compound; space group; system; theory; result
alpha-GaN; -; nearest-neighbor Ca_Ga–Be_Ga pair, charge -1, spin 1/2, about C1 symmetry, nucleus: Ga with 4 N at 1.91 to 1.98 Å, 1.98 Å from the atom with the most spin; HSE06; "⁶⁹Ga quadrupolar coupling constant CQ 16.2 MHz; asymmetry parameter of the electric-field-gradient (EFG) tensor 0.80; site spin magnetisation (Voronoi-cell integration) -0.005 electrons; s contribution to the site's PAW-sphere spin magnetisation -0.005 electrons; Np↑ − Np↓ in the atom's PAW sphere -0.011 electrons; Nd↑ − Nd↓ in the atom's PAW sphere 0.008 electrons"
beta-Ga2O3; C2/m; Li_Ga center, charge -1, spin 1/2, on the Ga site with 4 O at a mean 1.84 Å, about Cs symmetry, nucleus: Ga with 6 O at 1.84 to 2.13 Å, 4.3 Å from the atom with the most spin, mean of 2 alike; DD-PBE0 on HSE06 geometries; "⁶⁹Ga quadrupolar coupling constant CQ -25.9 MHz; site spin magnetisation (Voronoi-cell integration) 0.000 electrons"